Computed values

SnHg2GeP4 [I-4, tetragonal] was studied in r2SCAN meta-GGA, where its volume equals 23.9 Å³/atom.

Within r2SCAN meta-GGA, GaPtGe [Pnma, orthorhombic] is found to have a volume of 16.6 Å³/atom.

Within DFT (PBEsol), brownmillerite In2Sr2O5 is found to have a formation energy of -2.17 eV/atom.

Within r²SCAN+rVV10, Al2Pd5Y [I4/mmm, tetragonal] is found to have a net magnetic moment of 0.00 μB/atom.